MACE-MPA-0 (machine-learned potential) gives tetragonal LuP2O4Cl in P4/mmm, #123 (remark: without LO-TO splitting) a highest phonon wavenumber at q = 0 (without LO–TO splitting) of 511 cm-1.

DFT (PBEsol) predicts that orthorhombic Mg$_{2}$PtO$_{4}$ in Pbam (remark: without LO-TO splitting) has a highest phonon wavenumber at q = 0 (without LO–TO splitting) of 631 cm-1.

DFT-LDA predicts that hexagonal Ti$_{3}$Ir$_{2}$PtAl$_{3}$ in P$\bar{6}$2m (remark: without LO-TO splitting) has a highest phonon wavenumber at q = 0 (without LO–TO splitting) of 391 cm-1.

PET-MAD-S 1.6 (machine-learned potential) predicts that tetragonal Hf$_{8}$Rh$_{2}$AgAu in I4/mmm (remark: without LO-TO splitting) has a highest phonon wavenumber at q = 0 (without LO–TO splitting) of 164 cm-1.

r²SCAN+D3(BJ) gives trigonal BiSCl (bismuth thiochloride) in P3m1 (on the lattice of BiSBr) (remark: without LO-TO splitting) a highest phonon wavenumber at q = 0 (without LO–TO splitting) of 260 cm-1.

PET-MAD-S 1.6+D3(BJ) (machine-learned potential) gives hexagonal Xe (xenon) in P6$_{3}$/mmc (at 3 GPa) (remark: without LO-TO splitting) a highest phonon wavenumber at q = 0 (without LO–TO splitting) of 91 cm-1.

rev-vdW-DF2 gives AlAsSiS in P3m1 (remark: without LO-TO splitting) a highest phonon wavenumber at q = 0 (without LO–TO splitting) of 494 cm-1.

r2SCAN meta-GGA gives rhombohedral Sn$_{2}$Si$_{2}$Ge in R3m (-2.4% uniaxial strain along [0001], other dimensions held) (remark: without LO-TO splitting) a highest phonon wavenumber at q = 0 (without LO–TO splitting) of 420 cm-1.

DFT (PBEsol) predicts that MgHg2Zn2Te5 in Imm2 (remark: without LO-TO splitting) has a highest phonon wavenumber at q = 0 (without LO–TO splitting) of 277 cm-1.

HISS predicts that anti-CdI2-type dititanium monoxide (+1% uniaxial strain along [1-100]) (remark: without LO-TO splitting) has a highest phonon wavenumber at q = 0 (without LO–TO splitting) of 511 cm-1.

DFT (PBEsol) predicts that orthorhombic W$_{2}$NiPt in Pmmm (remark: without LO-TO splitting) has a highest phonon wavenumber at q = 0 (without LO–TO splitting) of 224 cm-1.

DFT (PBEsol) predicts that tetragonal Hf$_{3}$TaCN$_{3}$ in P4/mmm (remark: without LO-TO splitting) has a highest phonon wavenumber at q = 0 (without LO–TO splitting) of 665 cm-1.

DFT (PBEsol) gives orthorhombic Rb$_{2}$TlNO$_{4}$ in Imm2 (remark: without LO-TO splitting) a highest phonon wavenumber at q = 0 (without LO–TO splitting) of 893 cm-1.

MACE-MPA-0+D3(BJ) (machine-learned potential) gives orthorhombic CN$_{6}$O in Pnma (at 2 GPa) (remark: without LO-TO splitting) a highest phonon wavenumber at q = 0 (without LO–TO splitting) of 2226 cm-1.

PET-OMat-S (machine-learned potential) predicts that monoclinic Ag$_{2}$BiAsO$_{6}$ in C2 (+2.4% uniaxial strain along [100], other dimensions held) (remark: without LO-TO splitting) has a highest phonon wavenumber at q = 0 (without LO–TO splitting) of 582 cm-1.

HSE06 hybrid DFT gives BaSrAu2Ga2Sn4 in Amm2 (remark: without LO-TO splitting) a highest phonon wavenumber at q = 0 (without LO–TO splitting) of 203 cm-1.

r2SCAN meta-GGA predicts that tetragonal W$_{2}$Nb$_{2}$Si$_{7}$Ge in I4mm (remark: without LO-TO splitting) has a highest phonon wavenumber at q = 0 (without LO–TO splitting) of 403 cm-1.

LDA+U gives AgCuGa2O4 in P-6m2 (remark: without LO-TO splitting) a highest phonon wavenumber at q = 0 (without LO–TO splitting) of 752 cm-1.

DFT-LDA predicts that rhombohedral Mg$_{4}$GeSn in R$\bar{3}$m (remark: without LO-TO splitting) has a highest phonon wavenumber at q = 0 (without LO–TO splitting) of 259 cm-1.

Stillinger-Weber (force field) gives CdHg3ZnS5 in R3m (at 0.5 GPa) (remark: without LO-TO splitting) a highest phonon wavenumber at q = 0 (without LO–TO splitting) of 449 cm-1.

DFT (PBEsol) predicts that orthorhombic Ca$_{4}$SeTe$_{3}$ in Cmmm (remark: without LO-TO splitting) has a highest phonon wavenumber at q = 0 (without LO–TO splitting) of 240 cm-1.

DFT-LDA gives TiSn2Se6 in P-31m (remark: doubtful: it relaxed to a cell whose proportions differ from the given one's by over 8%; without LO-TO splitting) a highest phonon wavenumber at q = 0 (without LO–TO splitting) of 259 cm-1.

r2SCAN meta-GGA predicts that tetragonal VIr$_{5}$ in P4/mmm (remark: without LO-TO splitting) has a highest phonon wavenumber at q = 0 (without LO–TO splitting) of 280 cm-1.

DFT (PBEsol) predicts that BePbSSe in R3m (remark: without LO-TO splitting) has a highest phonon wavenumber at q = 0 (without LO–TO splitting) of 578 cm-1.

r2SCAN meta-GGA predicts that tetragonal Pd$_{3}$Ga$_{2}$ in I4/mmm (remark: without LO-TO splitting) has a highest phonon wavenumber at q = 0 (without LO–TO splitting) of 202 cm-1.

DFT (PBEsol) gives tetragonal Y$_{2}$PdCd in P4/mmm (remark: without LO-TO splitting) a highest phonon wavenumber at q = 0 (without LO–TO splitting) of 166 cm-1.

HSE06 hybrid DFT predicts that Mo3Cr in Immm (remark: without LO-TO splitting) has a highest phonon wavenumber at q = 0 (without LO–TO splitting) of 313 cm-1.

SevenNet-0 (machine-learned potential) predicts that monoclinic YAl$_{2}$GaN$_{4}$ in Pm (remark: without LO-TO splitting) has a highest phonon wavenumber at q = 0 (without LO–TO splitting) of 686 cm-1.

SevenNet-l3i5+D3(BJ) (machine-learned potential) predicts that AgGa4AlS8 in P-42m (remark: without LO-TO splitting) has a highest phonon wavenumber at q = 0 (without LO–TO splitting) of 441 cm-1.

DFT (PBEsol) gives monoclinic Ta$_{4}$Mo in C2/m (remark: without LO-TO splitting) a highest phonon wavenumber at q = 0 (without LO–TO splitting) of 192 cm-1.

DFT-LDA gives orthorhombic CdMgSe$_{2}$ in Pmc2$_{1}$ (remark: without LO-TO splitting) a highest phonon wavenumber at q = 0 (without LO–TO splitting) of 296 cm-1.

r2SCAN meta-GGA gives tetragonal Nb$_{2}$Ru in I4/mcm (on the lattice of Nb2Fe) (remark: without LO-TO splitting) a highest phonon wavenumber at q = 0 (without LO–TO splitting) of 325 cm-1.